[HSE06] luzonite Ga0.75Al0.25As, Mg_Ga, ordered alloy, elemental reference states for all atomic chemical potentials (remark: not checked against measurements): ΔH_f (E_F = E_VBM + E_g/2) = 0.07 eV, ground-state defect charge for E_F − E_V = E_g/2 = -1 e, ΔE_f(q = -1) with the Fermi energy at the VBM = 0.91 eV
[rev-vdW-DF2 with HSE06 band edges] ordered Ga0.875Al0.125As [F-43m, #216], Co_Al, ordered alloy, elemental reference states for all atomic chemical potentials (remark: not checked against measurements): ΔH_f (E_F = E_VBM + E_g/2) = 1.87 eV, ground-state defect charge for E_F − E_V = E_g/2 = -1 e
[rev-vdW-DF2 with HSE06 band edges] ordered Mg0.75Cd0.25Te [P-43m, #215], W_Mg, ordered alloy, elemental reference states for all atomic chemical potentials (remark: not checked against measurements): ΔH_f (E_F = E_VBM + E_g/2) = 5.62 eV, ground-state defect charge for E_F − E_V = E_g/2 = 1 e
[r2SCAN with HSE06 band edges] ordered Mg0.25Zn0.75Se [P-43m, #215], C_Zn, ordered phase of the alloy, optimal growth conditions for incorporation, chemical potentials of 0 eV (C) and -1.67 eV (Zn) relative to their elemental references (remark: not checked against measurements): ΔH_f (E_F = E_VBM + E_g/2) = 5.07 eV
[r2SCAN with HSE06 band edges] ordered Ga0.75Al0.25P [P-43m, #215], I_P, ordered alloy, elemental reference states for all atomic chemical potentials (remark: not converged with the cell's size; not checked against measurements): ΔH_f (E_F = E_VBM + E_g/2) = 2.38 eV, ground-state defect charge for E_F − E_V = E_g/2 = 2 e
[r2SCAN+rVV10 with HSE06 band edges] α-arsenic selenide, Pd_As, Wyckoff site 4e with 3 Se neighbors at an average distance of 2.42 Å, under the growth conditions most favorable to the defect, Δμ_Pd = -0.87 eV and Δμ_As = -0.27 eV relative to the elemental phases (remark: not checked against measurements): ΔH_f (E_F = E_VBM + E_g/2) = 1.50 eV
[r2SCAN with HSE06 band edges] yttrium aluminum garnet (Y3Al5O12), Be_Al, Wyckoff position 24d, 4 O neighbors, mean distance 1.77 Å, chemical potentials referenced to the elemental phases (Δμ_i = 0) (remark: not checked against measurements): ΔH_f (E_F = E_VBM + E_g/2) = 2.32 eV, ground-state defect charge for E_F − E_V = E_g/2 = -1 e
[rev-vdW-DF2 with HSE06 band edges] tetragonal BTO [P4mm, #99], Li_Ba, atoms exchanged with reservoirs of the pure elements (remark: the perfect host is probably unstable at 0 K; not checked against measurements): ΔH_f (E_F = E_VBM + E_g/2) = 3.91 eV, ground-state defect charge for E_F − E_V = E_g/2 = -1 e
[rev-vdW-DF2 with HSE06 band edges] ordered ZnSe0.25S0.75 [P-43m, #215], Te_Se, ordered alloy, elemental reference states for all atomic chemical potentials (remark: not checked against measurements): ΔH_f (E_F = E_VBM + E_g/2) = 0.95 eV, ground-state defect charge for E_F − E_V = E_g/2 = 0.00 e
[rev-vdW-DF2 with HSE06 band edges] ordered AlSb0.75As0.25 [P-43m, #215], Ti_Al, ordered alloy, elemental reference states for all atomic chemical potentials (remark: not checked against measurements): ΔH_f (E_F = E_VBM + E_g/2) = 1.12 eV, ground-state defect charge for E_F − E_V = E_g/2 = 1 e
[HSE06] rhombohedral Bi2Se3 [R-3m], Zr on Bi's site, with the pure elements as reservoirs (remark: a hybrid suits this metal reservoir poorly; not checked against measurements): ΔH_f (E_F = E_VBM + E_g/2) = -3.41 eV, ground-state defect charge for E_F − E_V = E_g/2 = 1 e, ΔE_f(q = +1) with the Fermi energy at the VBM = -3.83 eV
[HSE06] 1T-hafnium disulphide [P-3m1, #164], C_Hf, atoms exchanged with reservoirs of the pure elements (remark: a hybrid suits this metal reservoir poorly; not checked against measurements): ΔH_f (E_F = E_VBM + E_g/2) = 8.68 eV, ground-state defect charge for E_F − E_V = E_g/2 = 0.00 e, ΔE_f(q = +2) with the Fermi energy at the VBM = 7.86 eV, ΔE_f(q = 0) with the Fermi energy at the VBM = 8.68 eV, ΔE_f(q = -2) with the Fermi energy at the VBM = 11.78 eV
[r2SCAN with HSE06 band edges] zirconium orthosilicate [I41/amd, #141], Pt_i, atoms exchanged with reservoirs of the pure elements (remark: a lower state may be missing; not checked against measurements): ΔH_f (E_F = E_VBM + E_g/2) = 6.26 eV, ground-state defect charge for E_F − E_V = E_g/2 = 0.00 e
[rev-vdW-DF2 with HSE06 band edges] ordered Mg0.5Zn0.5Se [P-4m2, #115], Hf_Zn, ordered alloy, elemental reference states for all atomic chemical potentials (remark: not checked against measurements): ΔH_f (E_F = E_VBM + E_g/2) = 0.07 eV, ground-state defect charge for E_F − E_V = E_g/2 = 2 e
[rev-vdW-DF2 with HSE06 band edges] InAlP2 [P-4m2], Mn on Al's site, with the pure elements as reservoirs (remark: not checked against measurements): ΔH_f (E_F = E_VBM + E_g/2) = 1.46 eV, ground-state defect charge for E_F − E_V = E_g/2 = -1 e
[rev-vdW-DF2 with HSE06 band edges] ordered Ga0.5Al0.5Sb [P-4m2, #115], P_i, ordered alloy, elemental reference states for all atomic chemical potentials (remark: a lower state may be missing; not checked against measurements): ΔH_f (E_F = E_VBM + E_g/2) = 2.10 eV, ground-state defect charge for E_F − E_V = E_g/2 = -1 e
[rev-vdW-DF2 with HSE06 band edges] ordered AlSb0.125As0.875 [F-43m, #216], Re_Al, ordered alloy, 16e site, 3 As + 1 Sb neighbours at a mean 2.49 Å, pure elements as reservoirs (remark: not checked against measurements): ΔH_f (E_F = E_VBM + E_g/2) = 3.94 eV, ground-state defect charge for E_F − E_V = E_g/2 = 0.00 e
[HSE06] GaAl3P4 [P-43m], interstitial Fe, an ordered alloy, with the pure elements as reservoirs (remark: a lower state may be missing; a hybrid suits this metal reservoir poorly; not checked against measurements): ΔH_f (E_F = E_VBM + E_g/2) = 1.52 eV, ground-state defect charge for E_F − E_V = E_g/2 = 1 e, ΔE_f(q = +2) with the Fermi energy at the VBM = -0.27 eV, ΔE_f(q = +1) with the Fermi energy at the VBM = 0.37 eV, ΔE_f(q = 0) with the Fermi energy at the VBM = 2.29 eV
[rev-vdW-DF2 with HSE06 band edges] Al2SbAs [P-4m2], Cl on Sb's site, an ordered alloy, with the pure elements as reservoirs (remark: not checked against measurements): ΔH_f (E_F = E_VBM + E_g/2) = -0.38 eV, ground-state defect charge for E_F − E_V = E_g/2 = 0.00 e
[rev-vdW-DF2 with HSE06 band edges] rutile GeO2 [P42/mnm], Ir on Ge's site, with the pure elements as reservoirs (remark: not checked against measurements): ΔH_f (E_F = E_VBM + E_g/2) = 3.36 eV, ground-state defect charge for E_F − E_V = E_g/2 = 1 e
[r2SCAN with HSE06 band edges] ordered In0.25Al0.75As [P-43m, #215], Ar_i, ordered alloy, elemental reference states for all atomic chemical potentials (remark: a lower state may be missing; not checked against measurements): ΔH_f (E_F = E_VBM + E_g/2) = 4.31 eV, ground-state defect charge for E_F − E_V = E_g/2 = 0.00 e
[r2SCAN with HSE06 band edges] silicon carbodiimide nitride [Aea2, #41], Pd_C, atoms exchanged with reservoirs of the pure elements (remark: not converged with the cell's size; not checked against measurements): ΔH_f (E_F = E_VBM + E_g/2) = 6.11 eV, ground-state defect charge for E_F − E_V = E_g/2 = -1 e
[HSE06] Pb2ZrTiO6 [R3m], interstitial Au, with the pure elements as reservoirs (remark: a lower state may be missing; not checked against measurements): ΔH_f (E_F = E_VBM + E_g/2) = 4.08 eV, ground-state defect charge for E_F − E_V = E_g/2 = 1 e, ΔE_f(q = +3) with the Fermi energy at the VBM = -1.23 eV, ΔE_f(q = +1) with the Fermi energy at the VBM = 2.12 eV, ΔE_f(q = -1) with the Fermi energy at the VBM = 7.75 eV
[r2SCAN with HSE06 band edges] trigonal yttrium oxyfluoride, N_O, atoms exchanged with reservoirs of the pure elements (remark: not checked against measurements): ΔH_f (E_F = E_VBM + E_g/2) = 5.12 eV, ground-state defect charge for E_F − E_V = E_g/2 = -1 e